Simulation summary

- Ni8ZnSi2 (Immm, #71), (0 0 1)-oriented surface, t_film = 15.8 Å: r2SCAN meta-GGA density of states within about 0.2 eV of the Fermi level 0.894 states/eV per atom
- AuCrTe2 (R-3m, #166), (11-20)-oriented surface, t_film = 7.9 Å: AM05 density of states within about 0.2 eV of the Fermi level 0.234 states/eV per atom, spin polarisation near the Fermi level 69.59 %, largest spin moment on one atom 3.465 μB
- NbRuAu (Cmcm, #63), (1 0 0)-oriented surface, t_film = 6.1 Å: HSE06 hybrid DFT calculated band gap 0.0 eV
- VCrMnGe (F-43m, #216): DFT (PBEsol) (remark: doubtful) volume 12 Å³/atom